| compound | space group | system | method | median speed (heat carriers along the worst direction) [km/s] | median lifetime (heat carriers along the worst direction) [ps] |
|---|---|---|---|---|---|
| PtSe2O5 | C2/c | at 300 K | r2SCAN+rVV10 | 1.4 | 24 |
| Te4O9 | R-3 | at 300 K | r2SCAN+rVV10 | 1.4 | 22 |